We ran r2SCAN+rVV10 on polar orthorhombic (Pca21) HfO2 with Y on 6.25% of the cation sites and compensating vacancies on 1.56% of the O sites (clamped to the polar phase's (001) plane at -2% biaxial strain, in its own lowest orientation, one quasi-random Hf30Y2O63 cell) and found that its ECN(Y) is 6.3, its average bond distance of Y to its bonded neighbors is 2.252 Å, its ECN(Hf) is 6.7, its average bond distance of Hf to its bonded neighbors is 2.127 Å, its ECN(O) is 3.4 and its average bond distance of O to its bonded neighbors is 2.130 Å.
When tetragonal (P42/nmc) HfO2 with Y on 6.25% of the cation sites and W on 3.12% of the cation sites (stress-free, one quasi-random Hf29Y2WO64 cell) is calculated with r2SCAN+rVV10, the ECN(Y) is 7.8, the average bond distance of Y to its bonded neighbors is 2.309 Å, the ECN(Hf) is 6.6, the average bond distance of Hf to its bonded neighbors is 2.134 Å, the ECN(W) is 4.4 and the average bond distance of W to its bonded neighbors is 1.835 Å.